First-principles data

compound, space group, system, functional, energy given off on taking up O2 [eV per molecule], mass that the first step takes up as O2 [%]
cubic IrLu2Li, Fm-3m, species: O2, r2SCAN meta-GGA, 12.01, 5.8
hexagonal hafnium disulfide, P63mc, species: O2, r2SCAN+D4, 6.48, 3.3
rhombohedral Ga7ZnTe8, R3m, species: O2, r2SCAN meta-GGA, 6.28, 1.5
LaAlI, P-3m1, species: O2, vdW-DF-cx, 12.12, 1.4